According to r2SCAN-D4/SMD//B3LYP-D4 with no outer waters, [Ba(H₂O)₉]²⁺(aq) + F⁻(aq) ⇌ [BaF(H₂O)₇]⁺(aq) + 2 H₂O (remark: the same calculation in ωB97M-V/SMD missed its lab check; the method's mean absolute error on like measurements is 8.8 log units) has a log10 of the stability constant at 25 °C of 12.4.